First-principles data

[HSE06] ferroelectric orthorhombic HfO2, rhenium substituting for hafnium: emission linewidth at 300 K for hole capture by the 0 charge state = 0.74 eV
[HSE06] α-Si3N4 (P31c), vanadium (V, which isn't a vacancy) on Si's site, on the 6c site with 4 N neighbours at a mean 1.74 Å (remark: this method missed its lab check on levels): FWHM at 300 K of the luminescence from electron capture by a centre of charge 0 = 0.69 eV
[DD-RSH-CAM] Al7ScN8 (Cm, no. 8), interstitial magnesium atom, an ordered alloy (remark: a lower state may be missing; the carriers may be the host's own; this method missed its lab check on levels): emission linewidth at 300 K for hole capture by the +1 charge state = 0.73 eV
[DD-RSH-CAM] corundum (Al2O3), vanadium substituting for aluminum (remark: this method missed its lab check on levels): emission linewidth at 300 K for hole capture by the -1 charge state = 0.81 eV